| crystal | theory | remark | base-10 logarithm of the forward reaction rate constant in s⁻¹ at 200 °C | base-10 logarithm of the forward reaction rate constant in s⁻¹ at 300 °C | base-10 logarithm of the forward reaction rate constant in s⁻¹ at 400 °C | log10 of the reverse rate constant in s⁻¹ at 300 °C, per site at unit coverages |
|---|---|---|---|---|---|---|
| CH$_2$CHCH* dissociation to CH$_2$CHC* + H* at the (111) surface of platinum | harmonic transition-state theory on optB88-vdW//rev-vdW-DF2 | the same calculation in rev-vdW-DF2 missed its lab check on barriers | 8.0 | 8.9 | 9.6 | 7.6 |
| BHOC(CH$_3$)(CHC(CH$_3$)(O))* → BOC(CH$_3$)(CHC(CH$_3$)(O))* + H* on Mo(111) | harmonic transition-state theory on rev-vdW-DF2 | this method missed its lab check on barriers | 11.5 | 11.8 | 12.0 | 10.6 |